Compound & Symmetry & Case & Method & Remark & Formation enthalpy [eV] \\
\hline
ZrPd14In & P4/mmm & neutral Pd vacancy (VPd) (site 1 of 5), relative to the pure elements, supercell of 32 atoms & DFT-r2SCAN & - & 1.5 \\
Hf3SSe3Te2 & P3m1 & neutral S vacancy, 36-atom cell, from the pure elements & PET-OMat-S (machine-learned potential) & doubtful: it includes the strain energy of another functional's geometry & 3.9 \\
ScNbSi & P4/nmm & neutral Nb vacancy (VNb), relative to the pure elements, supercell of 24 atoms & rSCAN & doubtful: it includes the strain energy of another functional's geometry & 2.3 \\
La6Rh2CoPt & R3 & neutral interstitial H atom (H_i), relative to the pure elements, supercell of 30 atoms & DFT-HSE06 & doubtful: it includes the strain energy of another functional's geometry & -0.6 \\
NbW4Mo5 & P4/mmm & neutral Nb vacancy (VNb), relative to the pure elements, supercell of 40 atoms & PET-MAD-S 1.6 (machine-learned potential) & - & 3.7 \\
Zr4AlAs & P4/mcc & neutral As vacancy (VAs), relative to the pure elements, supercell of 24 atoms & DFT-PBEsol & - & 3.5 \\
ordered In0.125Ga0.75Al0.125Sb & P1 & neutral Sb vacancy (VSb) (site 7 of 8), relative to the pure elements, supercell of 32 atoms & PET-MAD-S 1.6+D3(BJ) (machine-learned potential) & - & 3.4 \\
Na2CaZn2O4 & C2/m & neutral interstitial Li atom (Li_i), relative to the pure elements, supercell of 27 atoms & DFT-HSE06 & doubtful: it includes the strain energy of another functional's geometry & 0.7 \\
Rb2ZrBr6 & I4/m & neutral Br vacancy (VBr) (5-fold site), relative to the pure elements, supercell of 36 atoms & DFT-r2SCAN & - & 3.4 \\
Y2PdAg & P4/mmm & neutral Y interstitial (Y_i), relative to the pure elements, supercell of 32 atoms & r2SCAN+SOC & doubtful: it includes the strain energy of another functional's geometry & 3.6 \\
NpAsS & P4/nmm & neutral As interstitial, 24-atom cell, from the pure elements & DFT-PBEsol & - & 3.6 \\
WMo9Ge6 & C2 & neutral W-on-Ge antisite (next to 9 Mo and 1 W), 32-atom cell, from the pure elements & PET-OMAD-S (machine-learned potential) & - & 1.3 \\
Pb7SnS4Se4 & P2/m & neutral Se-on-S antisite (SeS) (site 2 of 3), relative to the pure elements, supercell of 32 atoms & DFT-PBEsol & - & 0.0 \\
BeHgGeSe4 & I-4 & neutral Ge vacancy (VGe), relative to the pure elements, supercell of 35 atoms & DFT-PBEsol & - & 4.1 \\
MgCdZn4S6 & P3m1 & neutral Mg-on-Zn antisite (site 3 of 4), 36-atom cell, from the pure elements & DFT-HSE06 & doubtful: it includes the strain energy of another functional's geometry & -1.2 \\
ordered In0.375Ga0.375Al0.25P & Pmm2 & neutral Al vacancy (VAl) (site 1 of 2), relative to the pure elements, supercell of 64 atoms & PET-MAD-S 1.6 (machine-learned potential) & - & 4.7 \\
2H delafossite copper gallium oxide & - & neutral Cu vacancy (VCu), relative to the pure elements, supercell of 32 atoms & SevenNet-0 (machine-learned potential) & - & 0.8 \\
YIrSi & Pnma & neutral Ir-on-Y antisite (IrY), relative to the pure elements, supercell of 24 atoms & DFT-PBEsol & - & 2.2 \\
Hf2NbVN4 & Cm & neutral V vacancy, 32-atom cell, from the pure elements & r2SCAN+SOC & doubtful: it includes the strain energy of another functional's geometry & 0.7 \\
TaNbC & P3m1 & neutral Ta vacancy (VTa), relative to the pure elements, supercell of 27 atoms & optPBE-vdW & doubtful: it includes the strain energy of another functional's geometry & 4.7 \\
NbW3 & P4_2/mmc & neutral W-on-Nb antisite (WNb), supercell of 32 atoms, under niobium-rich conditions & DFT-PBEsol & - & 0.0 \\
Ta4NbCN4 & P3m1 & neutral Ta-on-Nb antisite (TaNb), relative to the pure elements, supercell of 40 atoms & PET-MAD-S 1.6 (machine-learned potential) & - & 0.0 \\
In5GaNAs5 & P1 & neutral Ga-on-In antisite (GaIn) (site 5 of 5), relative to the pure elements, supercell of 24 atoms & AM05 & doubtful: it includes the strain energy of another functional's geometry & -0.4 \\
Sc3In2AlN6 & P2/m & neutral In vacancy, 24-atom cell, from the pure elements & DFT-r2SCAN & - & 4.6 \\
SrMg6Al2 & P4/mmm & neutral Sr-on-Mg antisite (site 1 of 3), 72-atom cell, from the pure elements & DFT-HSE06 & doubtful: it includes the strain energy of another functional's geometry & 0.9 \\
ScAuGa & P6_3/mmc & neutral Ga vacancy (VGa), relative to the pure elements, supercell of 36 atoms & DFT-PBEsol & doubtful & 1.9 \\
ordered CuIn0.5Al0.5O2 & Pmma & neutral O vacancy (VO) (next to 2 Al, 1 Cu and 1 In), relative to the pure elements, supercell of 32 atoms & DFT-PBEsol & - & 3.8 \\
La7RuPt4 & Cm & neutral Pt-on-La antisite (site 6 of 7), 36-atom cell, from the pure elements & DFT-HSE06 & doubtful: it includes the strain energy of another functional's geometry & 1.3 \\
W3MoS6Se2 & P-6m2 & neutral Se vacancy, 36-atom cell, from the pure elements & DFT-HSE06 & doubtful: it includes the strain energy of another functional's geometry & 2.7 \\
HfNb5C4 & P-1 & neutral Nb interstitial (Nb_i), relative to the pure elements, supercell of 30 atoms & DFT-HSE06 & doubtful: it includes the strain energy of another functional's geometry & 5.1 \\
Ti6CuAl & P-6m2 & neutral Al-on-Ti antisite (AlTi) (site 1 of 2), relative to the pure elements, supercell of 24 atoms & PET-MAD-S 1.6 (machine-learned potential) & - & -0.4 \\
LaHf2Pd9 & P4/mmm & neutral Pd vacancy (site 3 of 4), 24-atom cell, from the pure elements & DFT-PBEsol & - & 2.5 \\